Simulation summary

[CCSD(T)//ωB97X-D3(BJ)] the gas-phase ion-pair formation e⁻ + Pb(OH)4 → Pb(OH)3⁺ + OH⁻ + e⁻ (remark: not checked against measurements): thermochemical threshold energy at 0 K = 9.45 eV
[r2SCAN] amorphous InGaZnO4 of low density (5.53 g/cm³), In atom (bonded to 6 O; 3.66 Å from the defect) at an O vacancy holding one H (charge +1; as H on metal; the missing O was bonded to 2 In and 1 Zn; nearest metals In at 1.9 Å, In at 2.0 Å, In at 3.2 Å, Zn at 3.4 Å and In at 3.4 Å) (remark: such values missed their lab check, which had only other elements; a learned potential made the glass; includes a lasting rearrangement of the glass): quadrupole coupling C_Q of ¹¹⁵In = -310 MHz, field-gradient asymmetry η = 0.38
[rev-vdW-DF2] Pt interstitial inside the layer of free-standing monolayer 1T-PtSe₂: most stable charge with Fermi level in mid gap = 0.00 e
[r2SCAN on r2SCAN+rVV10 geometries] amorphous SiO₂ surface at a coverage of 4.1 OH per nm², O atom (in a molecule with no bond to the surface; bonded to C and Si; one of 2 alike) of intact adsorbed (3-aminopropyl)triethoxysilane, coverage 0.69 × 10¹⁴ cm⁻² (remark: one small patch, and a learned potential made the glass; the surface is metastable, as it has a lower form): Bader charge of O (ground state) = -1.40 e, Bader charge of O (with the core hole, counting its charge) = -0.79 e, adsorbate's gain of Bader electrons with the core hole (which overstates the charge transfer) = 0.04, range of the initial-state O 1s shifts over the like atoms (highest less lowest) = 0.11 eV
[RPBE//rev-vdW-DF2] reaction Ir(EtCp)(chd)(g) + 9/2 CH3CH(CH3)OH(g) → Ir(s) + 9/2 CH3C(CH3)O(g) + 13/2 C2H4(g), chd: 1,3-cyclohexadiene (remark: this method missed its lab check, putting depositions too far uphill): electronic reaction energy = 2.55 eV, reaction free energy with each gas at 1 bar (200 °C) = -3.02 eV, reaction free energy with each gas at 1 bar (300 °C) = -4.03 eV, reaction free energy with each gas at 1 bar (400 °C) = -5.04 eV
[HSE06] hexagonal ZrP (P63/mmc), r2SCAN structure: product ρλ of resistivity and mean free path (constant mean free path, along a) = 22.8 ×10⁻¹⁶ Ω m², product ρλ of resistivity and mean free path (constant mean free path, along c) = 37.0 ×10⁻¹⁶ Ω m², product ρλ of resistivity and mean free path (constant mean free path, from the conductivity's mean over directions) = 26.1 ×10⁻¹⁶ Ω m²
[rev-vdW-DF2//r2SCAN+rVV10] bare (100) face of TiN, reaction MoF6 → MoF5* + F* at a full inhibitor layer of acetylacetone (enol) (bound by Hacac → C5H7O2* + ½ H2; 3.4 per nm²), less one molecule per cell,, supercell area of 1.78 nm² (remark: not checked against measurements; its electronic state is in doubt; other bonds change too): transition-state energy (relative to the separated reactants) = -3.09 eV, activation barrier (from the adsorbed state) = 0.12 eV, shift of the transition-state energy by the inhibitor (inhibited less uninhibited surface, each at its best site) = 0.53 eV
[HISS] oxygen vacancy in amorphous In–Ga–Zn–O (In:Ga:Zn = 2:1:3), mean value over samples (remark: a learned potential made the glass; not checked against measurements): long-range migration barrier from the deepest site (charge +2) = 1.58 eV